{"formula": "CsYMgSe₃", "sg": "Cmcm", "xc": "PET-OMAD-S (machine-learned potential)", "shear modulus (Hill average) [GPa]": 14.73, "Young's modulus (Hill average) [GPa]": 36.54, "highest zone-centre vibration of the computed cell [cm⁻¹]": 340.3, "Poisson's ratio (Hill average)": 0.240, "longitudinal speed of sound in a polycrystal [km/s]": 3.134, "transverse speed of sound in a polycrystal [km/s]": 1.832}
{"formula": "Mg₂PtAg", "sg": "Fm3̄m", "xc": "PET-OMAD-S (machine-learned potential)", "shear modulus (Hill average) [GPa]": 30.35, "Young's modulus (Hill average) [GPa]": 82.13, "elastic constant C11 [GPa]": 105.8, "elastic constant C12 [GPa]": 86.67, "elastic constant C44 [GPa]": 62.35, "Poisson's ratio (Hill average)": 0.353}
{"formula": "BaSrAu₂P₂", "sg": "P3̄m1", "xc": "PBEsol", "shear modulus (Hill average) [GPa]": 38.64, "Young's modulus (Hill average) [GPa]": 97.58, "elastic constant C11 [GPa]": 143.8, "elastic constant C12 [GPa]": 45.17, "elastic constant C13 [GPa]": 42.87, "elastic constant C33 [GPa]": 86.28}
{"formula": "CuPt-ordered Ga₂PAs", "xc": "PET-OMAD-S (machine-learned potential)", "shear modulus (Hill average) [GPa]": 41.01, "Young's modulus (Hill average) [GPa]": 103.3, "elastic constant C11 [GPa]": 134.6, "elastic constant C12 [GPa]": 44.85, "elastic constant C13 [GPa]": 35.38, "elastic constant C33 [GPa]": 142.9}
{"formula": "HfW₄S₁₀", "sg": "C2/m", "xc": "rVV10", "shear modulus (Hill average) [GPa]": 30.49, "Young's modulus (Hill average) [GPa]": 75.74, "Poisson's ratio (Hill average)": 0.242}
{"formula": "SrMgPt₂Si₂", "sg": "P3̄m1", "xc": "PET-OMAD-S (machine-learned potential)", "shear modulus (Hill average) [GPa]": 46.06, "Young's modulus (Hill average) [GPa]": 118.5, "elastic constant C11 [GPa]": 199.0, "elastic constant C12 [GPa]": 81.35, "elastic constant C13 [GPa]": 50.20, "elastic constant C33 [GPa]": 115.3}
{"formula": "Pd₃Cu", "sg": "Pmm2", "xc": "EAM (force field)", "shear modulus (Hill average) [GPa]": 47.06, "Young's modulus (Hill average) [GPa]": 129.6, "Poisson's ratio (Hill average)": 0.377, "longitudinal speed of sound in a polycrystal [km/s]": 4.623, "transverse speed of sound in a polycrystal [km/s]": 2.053, "elastic Debye temperature [K]": 284.6}
{"formula": "NaAg₃ZrTe₄", "sg": "P4̄3m", "xc": "MACE-MPA-0+D3(BJ) (machine-learned potential)", "shear modulus (Hill average) [GPa]": 5.07, "Young's modulus (Hill average) [GPa]": 14.40, "elastic constant C11 [GPa]": 41.01, "elastic constant C12 [GPa]": 24.16, "elastic constant C44 [GPa]": 3.56, "Poisson's ratio (Hill average)": 0.419}
{"formula": "MgTiGa2", "sg": "P4/mmm", "xc": "MACE-MPA-0 (machine-learned potential)", "shear modulus (Hill average) [GPa]": 57.45, "Young's modulus (Hill average) [GPa]": 141.3, "elastic constant C11 [GPa]": 147.7, "elastic constant C12 [GPa]": 41.01, "elastic constant C13 [GPa]": 65.27, "elastic constant C33 [GPa]": 147.6}
{"formula": "In₃Ga₃SSe₅", "sg": "Cm", "xc": "rVV10", "shear modulus (Hill average) [GPa]": 14.72, "Young's modulus (Hill average) [GPa]": 37.65, "Poisson's ratio (Hill average)": 0.279}
{"formula": "AlSbSiS", "sg": "P3m1", "xc": "MACE-MPA-0+D3(BJ) (machine-learned potential)", "shear modulus (Hill average) [GPa]": 12.35, "Young's modulus (Hill average) [GPa]": 32.92, "elastic constant C11 [GPa]": 73.21, "elastic constant C12 [GPa]": 24.89, "elastic constant C13 [GPa]": 23.31, "elastic constant C33 [GPa]": 32.15}
{"formula": "TiAgAu", "sg": "I4mm", "xc": "MACE-MPA-0 (machine-learned potential)", "shear modulus (Hill average) [GPa]": 46.55, "Young's modulus (Hill average) [GPa]": 125.8, "elastic constant C11 [GPa]": 160.4, "elastic constant C12 [GPa]": 145.4, "elastic constant C13 [GPa]": 102.6, "elastic constant C33 [GPa]": 245.2}
{"formula": "cotunnite-type lead dibromide", "case": "pressurized to 6 GPa", "xc": "PET-OMAD-S (machine-learned potential)", "shear modulus (Hill average) [GPa]": 15.10, "Young's modulus (Hill average) [GPa]": 41.80, "Poisson's ratio (Hill average)": 0.384, "longitudinal speed of sound in a polycrystal [km/s]": 3.180, "transverse speed of sound in a polycrystal [km/s]": 1.378, "elastic Debye temperature [K]": 157.3}
{"formula": "HfSnO₄", "sg": "P2₁/c", "xc": "r2SCAN", "shear modulus (Hill average) [GPa]": 103.3, "Young's modulus (Hill average) [GPa]": 268.1, "Poisson's ratio (Hill average)": 0.298, "longitudinal speed of sound in a polycrystal [km/s]": 6.644, "transverse speed of sound in a polycrystal [km/s]": 3.564}
{"formula": "alpha-quartz silicon dioxide", "sg": "P3₂21", "case": "pressurized to 4.5 GPa", "xc": "r2SCAN", "shear modulus (Hill average) [GPa]": 45.39, "Young's modulus (Hill average) [GPa]": 109.2, "elastic constant C11 [GPa]": 101.0, "elastic constant C12 [GPa]": 35.29, "elastic constant C13 [GPa]": 33.90, "experiment": "SiO2 (alpha quartz, P3121) at ambient pressure: C11 = 86.74 GPa (single crystal); SiO2 (quartz, P3121) at ambient pressure: shear modulus = 45 GPa (isotropic polycrystalline average), Young's modulus = 76 GPa (single crystal, whisker, tensile along whisker axis); SiO2 (α-quartz, P3121) at ambient pressure: C12 = 7.1 GPa (single crystal, 298 K, constant electric field, average of literature values), C13 = 11.66 GPa (single crystal, 298 K, isothermal, constant electric field)"}
{"formula": "Mg₅TiSn₂", "sg": "C222", "xc": "MACE-MPA-0 (machine-learned potential)", "shear modulus (Hill average) [GPa]": 22.19, "Young's modulus (Hill average) [GPa]": 58.28, "Poisson's ratio (Hill average)": 0.313, "longitudinal speed of sound in a polycrystal [km/s]": 4.570, "transverse speed of sound in a polycrystal [km/s]": 2.382, "elastic Debye temperature [K]": 285.0}
{"formula": "KLu2F7", "sg": "Cmmm", "xc": "SevenNet-0 (machine-learned potential)", "shear modulus (Hill average) [GPa]": 22.44, "Young's modulus (Hill average) [GPa]": 60.49, "highest zone-centre vibration of the computed cell [cm⁻¹]": 516.6, "Poisson's ratio (Hill average)": 0.348, "longitudinal speed of sound in a polycrystal [km/s]": 4.246, "transverse speed of sound in a polycrystal [km/s]": 2.051}
{"formula": "ZrAuGa", "sg": "F4̄3m", "xc": "PBEsol", "shear modulus (Hill average) [GPa]": 52.36, "Young's modulus (Hill average) [GPa]": 138.6, "elastic constant C11 [GPa]": 180.5, "elastic constant C12 [GPa]": 105.7, "elastic constant C44 [GPa]": 65.63}
{"formula": "Ni₂Zn₂Ge", "sg": "P3̄m1", "xc": "SevenNet-0 (machine-learned potential)", "shear modulus (Hill average) [GPa]": 35.71, "Young's modulus (Hill average) [GPa]": 97.93, "elastic constant C11 [GPa]": 184.6, "elastic constant C12 [GPa]": 119.3, "elastic constant C13 [GPa]": 87.55, "elastic constant C33 [GPa]": 184.6}
{"formula": "TaAs", "sg": "I41md", "xc": "PBEsol", "shear modulus (Hill average) [GPa]": 100.8, "Young's modulus (Hill average) [GPa]": 257.3, "elastic constant C11 [GPa]": 321.2, "elastic constant C12 [GPa]": 161.3, "elastic constant C13 [GPa]": 126.7, "elastic constant C33 [GPa]": 268.7}
{"formula": "Cd₂MgS₂Te", "sg": "P3m1", "xc": "PET-OMat-S (machine-learned potential)", "shear modulus (Hill average) [GPa]": 14.16, "Young's modulus (Hill average) [GPa]": 38.41, "elastic constant C11 [GPa]": 68.02, "elastic constant C12 [GPa]": 33.24, "elastic constant C13 [GPa]": 30.32, "elastic constant C33 [GPa]": 77.19}
{"formula": "Rb₃TaSe₂Po₂", "sg": "Fmm2", "xc": "PET-MAD-S 1.6 (machine-learned potential)", "shear modulus (Hill average) [GPa]": 4.59, "Young's modulus (Hill average) [GPa]": 12.38, "Poisson's ratio (Hill average)": 0.349, "longitudinal speed of sound in a polycrystal [km/s]": 1.957, "transverse speed of sound in a polycrystal [km/s]": 0.943, "elastic Debye temperature [K]": 91.70}
{"formula": "Al₈PAs₇", "sg": "R3m", "xc": "PET-OMat-S (machine-learned potential)", "shear modulus (Hill average) [GPa]": 40.58, "Young's modulus (Hill average) [GPa]": 101.8, "elastic constant C11 [GPa]": 130.2, "elastic constant C12 [GPa]": 42.42, "elastic constant C13 [GPa]": 33.78, "elastic constant C33 [GPa]": 139.3}
{"formula": "TlTeS", "sg": "P1", "xc": "MACE-MPA-0 (machine-learned potential)", "shear modulus (Hill average) [GPa]": 6.19, "Young's modulus (Hill average) [GPa]": 16.18, "Poisson's ratio (Hill average)": 0.308, "longitudinal speed of sound in a polycrystal [km/s]": 1.920, "transverse speed of sound in a polycrystal [km/s]": 1.012, "elastic Debye temperature [K]": 104.6}